Computed values

Crystal, Symmetry, System, experimental value, Functional, Remark, Mean electron mass [electron masses]
RbKNaP, P6_3mc, -, -, r2SCAN, -, 0.17
Cs2NiBrCl5, I4mm, +1.2% equibiaxial strain in (001), -, MS0, doubtful, 1.34
4H-SiC, -, "[1-100], [0001] shear strain component = +1.2%", "unstrained SiC (4H, P63mc): electron mass 0.36 m_e (300 K)", GFN1-xTB (tight binding), doubtful, 0.54
vacancy-ordered double perovskite Cs2TeBr6, Fm-3m, "+1.5% uniaxial strain along [001], other dimensions held", -, r2SCAN, -, 0.47
Pb6SiSe8, F-43m, -, -, HSE06, -, 0.40
SnH8, I-4m2, at 1 gigapascals, -, GLLB-SC, -, 0.52
Cs2CaClI3, Immm, -, -, BEEF-vdW, -, 0.37
Ca3ZrTi2O9, P-3m1, -, -, HSE06, -, 0.61
PAt3, R-3, "+1.5% equibiaxial strain in (0001), other strain components zero", -, TASK, -, 0.42
ZnSiSbAs, I2_12_12_1, -, -, r2SCAN, -, 0.09
C14H8O2, P21/c, at 0.5 GPa, -, HSE06+D3, -, 2.73
Li2ZnSi, F-43m, -, -, r2SCAN, -, 0.43
La2Te2S, R-3m, +1.5% biaxial strain in the (0001) plane, -, rev-vdW-DF2, -, 0.59
C10H8BrAs3O2, P2_1/m, -, -, r2SCAN+D3(BJ), -, 3.18
C3H2F6O4S2, P2_1, -, -, EV93, doubtful, 3.62
NaK3ZrSe2S2, Cmm2, -, -, vdW-DF-cx, -, 0.69
SOCl2, P2_1/c, at 4 gigapascals, -, rev-vdW-DF2, doubtful, 1.35
Ba3Sc2Cu2O5S2, I4/mmm, -0.5% equibiaxial strain in (110), -, r2SCAN, -, 0.46
NaAgGa2Se4, I-42m, -, -, PBEsol, -, 0.10
Sc3Y2Ga2N7, R3m, "+2.4% equibiaxial strain in (0001), other strain components zero", -, PBEsol, -, 0.37
ordered Sc0.2In0.6Al0.2N, Imm2, -, -, HSE06, -, 0.18
HfTi2SiC4, P3m1, -, -, r2SCAN, -, 0.68
C10H14N4O3, P-1, at 2 GPa, -, rVV10, -, 1.49
LiYBr4, P2/m, -, -, r2SCAN+D3(BJ), doubtful, 0.95